Computed values

| formula | space group | theory | result |
|---|---|---|---|
| RbAg2PSeS3 | Cm | r2SCAN meta-GGA | nearest-neighbour P–S distance 2.05 Å; nearest-neighbour P–Se distance 2.23 Å; nearest-neighbour Ag–S distance 2.59 Å; nearest-neighbour Rb–S distance 3.26 Å |
| orthorhombic Ba2Au3P | Pmm2 | r2SCAN meta-GGA | Bader partial charge averaged over Ba sites 1.38 e; Bader partial charge averaged over Au sites -0.67 e; Bader partial charge averaged over P sites -0.75 e |
| monoclinic La2Ir2Ge2C | C2/m | r2SCAN meta-GGA | density of states at the Fermi energy including spin-orbit interaction 0.60 per eV per atom |
| rhombohedral Sc2MgHfRh4 | R-3m | r2SCAN meta-GGA | Bader partial charge averaged over Sc sites 1.58 e; Bader partial charge averaged over Mg sites 1.57 e; Bader partial charge averaged over Hf sites 1.64 e; Bader partial charge averaged over Rh sites -1.59 e |
| ZrP2Se6 | R3 | r2SCAN+rVV10 | 4d-projected electron count per Zr site in the occupied bands 2.6; 3p-projected electron count per P site in the occupied bands 3.0; 4p-projected electron count per Se site in the occupied bands 4.4; VBM-referenced center of mass of the occupied Se 4p partial DOS -2.09 eV |
| monoclinic Rb4MnBr7 | C2/m | r2SCAN+U+rVV10 | zz component of the Mn electric-field-gradient tensor in its principal axis system 0.68 ×10²¹ V/m²; Mn quadrupolar asymmetry parameter η_Q 0.22; absolute value of the nuclear quadrupole coupling constant of manganese 5.44 MHz; maximum manganese nuclear quadrupole resonance (NQR) frequency 1.62 MHz |
| tetragonal Na5Cm4Si4O16F | I-4 | r2SCAN meta-GGA | heat of formation -3.08 eV atom⁻¹ |
| monoclinic Cr3GaN | P21/m | r2SCAN meta-GGA | absolute value of the nuclear quadrupole coupling constant of nitrogen 0.161 MHz; maximum nitrogen nuclear quadrupole resonance (NQR) frequency 0.148 MHz |
| Sr6Au2N | P21/c | r2SCAN meta-GGA | ρ × λ (worst axis) 44.9 ×10⁻¹⁶ Ω m² |
| triclinic Rb4Nb2Si8O23 | P-1 | r2SCAN shifted to the HSE06 gap | long-wavelength refractive index 1.63; high-frequency dielectric constant 2.67; n at 589 nm 1.65; birefringence Δn at long wavelengths 0.044; birefringence Δn at 589 nm 0.047; ν_d 51 |
| orthorhombic MgTi2O2(PO4)2 | Fdd2 | r2SCAN meta-GGA | splitting of the top two valence bands 0.00 eV |
| monoclinic KSnVSe4 | Pm | r2SCAN+rVV10 | spacing between the uppermost valence band and the next one of like spin 0.02 eV |